DFT results

1. Y5ScAg6 in Cmmm, #65: DFT (r2SCAN) DOS at the Fermi level 0.63 per eV per atom
2. La3AgIn12 in P4/mmm, #123: DFT (r2SCAN) DOS at the Fermi level 0.34 per eV per atom